[r2SCAN+rVV10//rev-vdW-DF2] the reaction 4 Zn(C2H5)2(g) + WOF4(g) → W(s) + 4 Zn(C2H5)F(g) + 7/2 C2H4(g) + CO(g) + 3 H2(g) (remark: this method missed its lab check, putting depositions too far uphill): electronic reaction energy = 5.83 eV, reaction free energy with each gas at 1 bar (200 °C) = 0.81 eV, reaction free energy with each gas at 1 bar (300 °C) = -0.07 eV, reaction free energy with each gas at 1 bar (400 °C) = -0.94 eV